Calculated properties

At the r2SCAN+rVV10 level, 2,2,6,6-tetramethyl-3,5-heptanedione (enol) adsorbed on W(110), with half a layer of O in threefold hollows (2×1) (coverage 0.59 per nm², intact) (remark: not checked against measurements) shows an E_slab+ads − E_slab − E_ads,free of -1.22 eV.

At the RPBE-D3//r2SCAN+rVV10 level, hexafluorobutadiene adsorbed on hydroxylated bixbyite Y2O3(111), with 3.1 bridging OH per nm² (non-dissociative adsorption, θ = 0.52 nm⁻²) (remark: not checked against measurements; at best metastable, as a reacted form is lower in r2SCAN+rVV10) shows an E_slab+ads − E_slab − E_ads,free of -1.42 eV.

At the CCSD(T)-corrected RPA+rSE//r2SCAN+rVV10 level, AlMe3 adsorbed on bare β-Si3N4(0001) (non-dissociative adsorption, θ = 0.67 nm⁻²) (remark: not checked against measurements; counts from the monomer, though the vapour can be largely dimers; the surface is metastable, as it has a lower form; at best metastable, as a reacted form is lower in r2SCAN+rVV10) shows an E_slab+ads − E_slab − E_ads,free of -2.79 eV.

At the CCSD(T)-corrected RPA+rSE//r2SCAN+rVV10 level, HfCl₄ adsorbate on 4H-SiC(0001̄) with a complete C–H termination layer (non-dissociative adsorption, θ = 1.02 nm⁻²) (remark: not checked against measurements; the cluster correction is less sure than usual) shows an E_slab+ads − E_slab − E_ads,free of -0.36 eV.

According to RPBE-D3//r2SCAN+rVV10, the WF₆ adsorption complex on an isolated two-dimensional WSe₂ single layer (non-dissociative adsorption, θ = 0.66 nm⁻²) (remark: not checked against measurements; the gap nearly closes, so it's sensitive to the cell and method) has an E_slab+ads − E_slab − E_ads,free of -0.37 eV.

At the r2SCAN+rVV10 level, tricarbonyl(2,3-dimethylbutadiene)ruthenium adsorbed on bare TiN(100) (non-dissociative adsorption, θ = 0.86 nm⁻²) (remark: this method missed its lab check) shows an E_slab+ads − E_slab − E_ads,free of -1.79 eV.

At the r2SCAN+rVV10 level, H₂ adsorbed on the clean Ir(111) surface (non-dissociative adsorption, θ = 0.98 nm⁻²) (remark: this method missed its lab check; at best metastable, as a reacted form is lower in r2SCAN+rVV10) shows an E_slab+ads − E_slab − E_ads,free of -0.06 eV.

At the RPBE-D3//r2SCAN+rVV10 level, acetylacetone (enol) adsorbed on hydroxylated monoclinic ZrO2(-111), with 4.5 bridging OH per nm² (coverage 0.75 per nm², intact) (remark: not checked against measurements; at best metastable, as a reacted form is lower in r2SCAN+rVV10; a bond of the surface opens) shows an E_slab+ads − E_slab − E_ads,free of -0.78 eV.

At the HSE06-D3//r2SCAN+rVV10 level, isobutene adsorbed on hydroxylated α-Al2O3(0001), with 15.3 bridging OH per nm² (non-dissociative adsorption, θ = 0.73 nm⁻²) (remark: not checked against measurements) shows an E_slab+ads − E_slab − E_ads,free of -0.55 eV.

At the RPBE-D3//r2SCAN+rVV10 level, HBr on wurtzite ZnO(0001) hydroxylated with 5.6 bridging OH per square nanometre (non-dissociative adsorption, θ = 0.92 nm⁻²) (remark: not checked against measurements; the slab has an unscreened polarization field; at best metastable, as a reacted form is lower in r2SCAN+rVV10; a bond of the surface opens) shows an E_slab+ads − E_slab − E_ads,free of -0.20 eV.

According to CCSD(T)-corrected RPA+rSE//r2SCAN+rVV10, RuCp2 adsorbed on Si(111), with one H on each top Si atom (coverage 0.87 per nm², intact) (remark: not checked against measurements; the cluster correction is less sure than usual) has an E_slab+ads − E_slab − E_ads,free of -0.39 eV.

According to RPBE-D3//r2SCAN+rVV10, octafluorocyclobutane adsorbed on bare Ge(100), with buckled dimers (p(2×2)) (non-dissociative adsorption, θ = 0.78 nm⁻²) (remark: the same calculation in r2SCAN+rVV10 missed its lab check) has an E_slab+ads − E_slab − E_ads,free of -0.21 eV.